We ran DD-r2SCANH with spin-orbit coupling on tetragonal Ga₂TeS₂ (I4₁md) and found that its calculated bandgap energy is 3.39 eV.
We ran DFT-r2SCAN on Ru7B3 (P63mc) and found that its bulk resistivity at room temperature is 135.1 uOhm cm.
We ran DFT-r2SCAN on triclinic Lu₄Hf₃O₁₂ (P1̄) (temperature: 300) and found that its c-axis lattice thermal conductivity at room temperature from the Boltzmann transport equation with r2SCAN is 4.91 W/m·K.
When a (101̄7)-oriented rhombohedral KYTe₂ surface (R3̄m) is calculated with DFT-r2SCAN, the surface energy is 0.35 J m⁻².
We ran DFT-HSE06 on orthorhombic Cs₂Li₃GaO₄ (Ibam) and found that its calculated smallest valence-to-conduction band separation at the same k-point is 5.53 eV, its bandgap calculated with spin–orbit coupling (SOC) is 5.50 eV, its ρ_calc is 4.68 g cm⁻³ and its energy above the lowest-energy combination of other phases is -18 meV/atom.
We ran DFT-r2SCAN on orthorhombic Zr₃ZnN (Cmcm) and found that its 300 K resistivity of 8-nm-wide square nanowires from r2SCAN, corrected for spin-orbit interaction where applicable is 35.7 uOhm cm, its Drude momentum relaxation time of electrons at room temperature in r2SCAN, with any spin-orbit coupling correction included is 7.9 fs, its ρph(77 K) from Ziman's formula (r2SCAN, with any SOC correction) is 8.34 uOhm cm, its plasma frequency (r2SCAN, with any SOC correction) is 3.29 eV, its phonon-limited TCR at room temperature (r2SCAN, including any SOC correction) is 0.374 % per K and its maximum-to-minimum directional resistivity ratio from r2SCAN with any spin-orbit coupling correction is 5.75.
When monoclinic CuMnCl₃ (C2/m) (temperature: 300) is calculated with Boltzmann equation in r2SCAN+U+rVV10 (remark: without scattering by spins), the average lattice thermal conductivity at room temperature (dispersion-corrected r2SCAN+U) is 1.41 W/m·K, the κ_lat along the lowest-conductivity axis (T = 300 K, BTE, r²SCAN+U) is 0.67 W/m·K and the ratio of κph along the most conductive direction to that along the least conductive (300 K, Boltzmann equation, r²SCAN+U) is 2.70.
When tetragonal CuZn₂InSe₄ (I4̄2m) (temperature: 600, bands: hse06, doping: 21) is calculated with Boltzmann transport at a constant relaxation time (r2SCAN's bands fitted to HSE06's, with spin-orbit coupling), the n-type PF_max (600 K, τ = 10 fs) is 3.7 μW/(cm K²), the (S²σ)_max for electron doping along the highest-PF axis (CRTA, τ = 10 fs, T = 600 K) is 3.8 μW/(cm K²), the best-to-worst-axis S²σ ratio at 600 K, at the electron concentration that maximises the best-axis S²σ is 1.1, the p-type Seebeck coefficient S (CRTA, p = 10²¹ cm⁻³, T = 600 K) is 110 uV/K, the m*_cond (p = 10²¹ cm⁻³, T = 600 K) is 0.96 mₑ and the complexity factor Nv*K* for p-type doping of 10²¹ carriers/cm³ at 600 K is 3.1.
When the (210) surface of Pr2Pt2In (P4/mbm) is calculated with DFT-PBEsol, the surface energy is 1.21 J m⁻².
We ran r2SCANh on rhombohedral Ca₃Nb₂O₈ (R3̄m) and found that its net magnetic moment μ is 0.00 μB per atom.
We ran r2SCAN+rVV10 on tetragonal Ta₃NbSe₂ (P4mm) and found that its ρ_calc is 11.65 g cm⁻³, its energy above the lowest-energy combination of other phases is 7 meV/atom, its cohesive energy per atom is 6.78 eV/atom and its DOS at the Fermi level is 0.58 per eV per atom.
When tetragonal Zn₂SiTe₄ (I4̄2m) is calculated with Boltzmann equation in r2SCAN, the ratio of maximum to minimum directional lattice thermal conductivity at room temperature from the Boltzmann transport equation with the r2SCAN functional is 1.48, the smallest eigenvalue of the κL tensor at room temperature (r2SCAN-BTE) is 4.71 W/m·K, the mean relative phonon linewidth at room temperature (r2SCAN) is 1.0 % and the average lattice thermal conductivity at room temperature from the Boltzmann transport equation with r2SCAN is 5.45 W/m·K.
We ran DFT-HSE06 on monoclinic Mg₄ZnSe₅ (P2₁) and found that its calculated smallest valence-to-conduction band separation at the same k-point is 3.41 eV.
We ran r2SCAN+rVV10 on a (010)-oriented orthorhombic Ca₃ZnAl surface (Cmcm) and found that its surface energy is 0.53 J m⁻².
We ran DFT-r2SCAN on hexagonal ZrTiPt₆ (P6₃/mmc) and found that its incompressibility is 248 GPa.
When tetragonal Ag₂MnGeSe₄ (I4̄) is calculated with DFT-r2SCAN, the formation enthalpy is -0.42 eV/atom.